Si: the Si(001) surface with 1 B, 1 Ge and 1 Si added, structure 4cddc2 was studied in PBEsol, where its energy change from the start equals -1.84 eV.